Simulation summary

formula & system & method & remark & core-level O 1s binding energy (from the vacuum level of the adsorbate-free surface, calibrated to one measured line) [eV] & core-level O 1s binding-energy shift (relative to the substrate's own line) [eV] \\
\hline
α-cristobalite SiO$_{2}$(101) surface with 4.9 single silanol groups per nm² & surface O atom (bonded to Si, and to Si of the adsorbate; 0.1 Å above the adsorbate-free surface's top heavy atom) beside the adsorbed product of the step O-SiH(NMe2)2* + H → O-SiH(NMe2)* + HNMe2 (earlier: SiH(NMe2)3 binds at O-H and loses NMe2 as HNMe2), surface coverage 0.61 nm⁻² & HSE06 ΔSCF on r²SCAN+rVV10 geometries & its lab check passed, but had no case like this; the product may have lower forms & 537.99 & 0.04 \\
surface-hydroxylated m-HfO$_{2}$($\bar{1}$11) (2.3 OH_t and 2.3 OH_br per nm²) & surface O atom (bonded to 2 H and Hf; donating an H bond to O; 0.2 Å above the adsorbate-free surface's top heavy atom) beside intact adsorbed W(CO)6, surface coverage 0.76 nm⁻² & HSE06 ΔSCF on r²SCAN+rVV10 geometries & its lab check passed, but had no case like this; a bond of the surface opens & 539.56 & 4.36 \\